Computed values

compound, theory, remark, computed Tauc gap [eV], refractive index at 633 nm
amorphous Hf66Al25Sc9 oxide, r²SCAN with HSE06's shift, a learned potential made the glass, 5.59, 2.010
amorphous Ge0.51Nb0.49Ox, r²SCAN with HSE06's shift, a learned potential made the glass, 4.66, 1.773